Crystal; Space group; Case; Functional; Remark; Result
amorphous phase of In-Ga-Zn-O with 1:3:2 cation stoichiometry; -; "Zn atom (bonded to 3 O; to 4 O without the defect; 1.78 Å from the defect) at an O vacancy (charge 0; the missing O was bonded to 1 In, 1 Ga and 2 Zn; nearest metals In at 1.5 Å, Zn at 1.8 Å, Ga at 2.0 Å, Zn at 2.5 Å and Ga at 3.6 Å)"; r²SCAN; "not checked against measurements; a learned potential made the glass; with the core hole its sign may differ"; "initial-state contribution to the Zn 1s binding energy shift from the average over Zn atoms in the defect-free film 0.41 eV; Zn 1s binding energy shift in the initial-state approximation, relative to the same atom without the defect 0.65 eV"
single I-for-Al substitution 4.2 Å under the mixed Al–Ru termination of RuAl(110); -; -; RPBE on rescaled rev-vdW-DF2 geometries; the same calculation in rev-vdW-DF2 missed its lab check on pure metals; formation energy of substitutional I on the Al site relative to HI(g) − 1/2 H₂(g) and Al(s) 3.74 eV
SiH₃F(ads) → SiH₃(ads) + F(ads) on NiSi(010) (Ni/Si termination, b < a < c); -; -; optB88-vdW//rev-vdW-DF2; "not checked against measurements; a pose with a barely broken bond is lower"; reaction energy relative to isolated adsorbed species, without coadsorbate interactions -0.50 eV
amorphous SiO2 with 4.1 OH per nm²; -; "gain peak (mostly the O-C stretch of CH3 bonded to O; the lower in wavenumber of 2 such) in the infrared difference spectrum (after less before, reacting groups only, field normal to the surface, 20 cm-1 line width) of the step O-H* + O-Hf(OMe)3* → (O)2Hf(OMe)2* + MeOH (earlier: Hf(OMe)4 monomer binds at O-H and loses OMe as MeOH), 1.5 nm² cell"; r2SCAN+rVV10; "not checked against measurements; one small patch, and a learned potential made the glass; the product may have lower forms"; IR band strength gained per cell, quoted for a single line with the same peak height 160 km/mol
zinc-blende GaP; F-43m; Sr on Ga's site; HSE06; -; "Sr–P nearest-neighbour bond length for charge +1 2.78 Å; magnitude of the Sr displacement from its lattice site for defect charge +1 1.09 Å; Sr–P nearest-neighbour bond length for charge 0 2.71 Å; magnitude of the Sr displacement from its lattice site for defect charge 0 0.90 Å; Sr–P nearest-neighbour bond length for charge -1 2.72 Å; magnitude of the Sr displacement from its lattice site for defect charge -1 0.80 Å"
N1 Ti1; No. 225; ordered alloy with aluminum at a site fraction x = 1/8 on the titanium sublattice, neutral Ti7AlN8 cell of symmetry Fm-3m, in tension along [100], other stresses relaxed; r²SCAN; -; "lateral strain ε_lat normal to the plane containing the load axis and [010] at 1% longitudinal tensile strain -0.2 %; lateral strain ε_lat normal to the plane containing the load axis and [010] at 2.5% longitudinal tensile strain -0.4 %; lateral strain ε_lat normal to the plane containing the load axis and [010] at 5% longitudinal tensile strain -0.9 %; lateral strain ε_lat normal to the plane containing the load axis and [010] at 7.5% longitudinal tensile strain -1.2 %; lateral strain ε_lat normal to the plane containing the load axis and [010] at 10% longitudinal tensile strain -1.5 %; lateral strain ε_lat normal to the plane containing the load axis and [010] at 12.5% longitudinal tensile strain -1.8 %"
Pd2 Si1; No. 189; neutral Pd monovacancy; RPBE on r2SCAN geometries; not checked against measurements; formation energy relative to bulk Pd 1.44 eV
N at an O vacancy near the interface of SiO₂ with the polar faces of 4H-SiC; -; 0.9 Å into the amorphous SiO2 from interface 1, the Si face, (0001), of 4H-SiC against SiO2; HSE06; "one site in one model; its rebonding leaves an atom further out short of a bond"; "total spin moment in charge state +2 1 Bohr magnetons; nearest-neighbour distance of the N atom (N–C), q = +2 1.429 Å; atomic charge of N in the intrinsic atomic orbital basis, charge state +2 -0.56 e; largest atomic Hirshfeld spin population, on N, charge state +2 0.42 Bohr magnetons"
cristobalite-like GeSe₂; No. 122; substitutional Er impurity at the Ge site; DD-RSH-CAM; "this method missed its lab check; 4f levels left out"; "(-1/+1) charge transition level above the VBM 0.83 eV; (-1/+1) charge transition level below the CBM 2.02 eV"
amorphous GaZnO_x (Ga/Zn = 2/1); -; "Zn atom (bonded to 4 O and 1 H; to 4 O without the defect; 1.87 Å from the defect) at an O vacancy with one H 2.5 Å away (charge -1; as H on metal; the missing O was bonded to 2 Ga and 2 Zn; the metals nearest to the vacant site are Zn at 1.6 Å, Ga at 2.1 Å, Ga at 2.2 Å, Zn at 2.4 Å and Ga at 3.6 Å)"; HSE06 on r2SCAN geometries; "such values missed their lab check; a learned potential made the glass; metals trap two of the electrons"; ⁶⁷Zn quadrupolar coupling constant C_Q -15.3 MHz
Zn_W in a-Ni₅₅W₄₅; -; mean over sites; PBEsol on r2SCAN geometries; "not checked against measurements; a learned potential made the glass; only 1 site gave a value"; substitutional formation energy referenced to bulk Zn and bulk W 0.35 eV
amorphous GaZnO_x (Ga/Zn = 5/1); -; "O atom (bonded to 3 Ga; 3.04 Å from the defect) at an O vacancy (charge 0; the missing O was bonded to 2 Ga and 1 Zn; nearest metals Ga at 1.6 Å, Ga at 1.6 Å, Zn at 2.3 Å, Ga at 2.9 Å and Ga at 3.2 Å)"; r²SCAN; "not checked against measurements; a learned potential made the glass; with the core hole its sign may differ"; "initial-state contribution to the O 1s binding energy shift from the average over O atoms in the defect-free film 0.54 eV; O 1s binding energy shift in the initial-state approximation, relative to the same atom without the defect 0.02 eV"